Computed values

ZrTiO4 (I-4m2, tetragonal)
functional: LDA
remark: doubtful
softest optical mode frequency at q = 0 (negative if unstable): -94.14 cm⁻¹

MnCo2NiAl4 (Cmmm)
functional: GGA-PBEsol
calculated band gap E_g: 0.00 eV